DFT-r2SCAN run on CdNi₂O₄ in Fd3̄m, cubic, treated as non-magnetic finished: energy with respect to the ferromagnetically initialized state = 363.9 meV per Ni atom
revPBE run on Pd₃Ni₄ in R3m, rhombohedral, treated as non-magnetic (remark: doubtful: it includes the strain energy of another functional's geometry) finished: energy with respect to the ferromagnetically initialized state = 82.20 meV per Ni atom
WC run on Ni₂SiO₄ (nickel(II) orthosilicate) in Fd3̄m, cubic, treated as non-magnetic finished: energy with respect to the ferromagnetically initialized state = 668.2 meV per Ni atom
LDA (VWN) run on Pt₃Ni₄ in Cm, monoclinic, treated as non-magnetic (remark: doubtful: it includes the strain energy of another functional's geometry) finished: energy with respect to the ferromagnetically initialized state = 11.41 meV per Ni atom
DFT-PBE run on Ni in Fm-3m, no spin (remark: doubtful: it includes the strain energy of another functional's geometry) finished: energy with respect to the ferromagnetically initialized state = 57.85 meV per Ni atom
DFT (LDA) run on BiNiO₃ (bismuth nickelate) in R3c, rhombohedral, AFM stacking of FM (0001) layers finished: energy with respect to the ferromagnetically initialized state = 3.96 meV per Ni atom
DFT-r2SCAN run on Y₃NiAlS₇ in P6₃, hexagonal, treated as non-magnetic (remark: doubtful: it includes the strain energy of another functional's geometry) finished: energy with respect to the ferromagnetically initialized state = 643.0 meV per Ni atom
DFT (LDA) run on ZnNi2O4 in Fd-3m, no spin (remark: doubtful: it includes the strain energy of another functional's geometry) finished: energy with respect to the ferromagnetically initialized state = 36.99 meV per Ni atom